{"formula": "S/Ru(0001) with 4.0 S atoms nm⁻² adsorbed on the originally clean surface", "case": "removal of one surface atom as Ru(g), simulation cell with a 0.76 nm² cross-section parallel to the surface", "xc": "rev-vdW-DF2//r2SCAN+rVV10", "remark": "not checked against measurements; an upper bound", "E_removal (easiest site found, any ligands from the surface) [eV]": 9.17}